First-principles data

With PBEsol, we obtain for monoclinic BeZnCd₈S₄Te₆ (Pm, monoclinic) an energy of mixing from BeCd4S2Te3 and ZnCd4S2Te3 in the R3m structure of -1.332 meV/atom.